Compound & Space group & Functional & Mean density of states in a window of roughly ±0.2 eV centred on E$_F$ [states/eV per atom] \\
\hline
C2 N2 Nb3 Ta1 & C2/m & DFT-PBE & 0.350 \\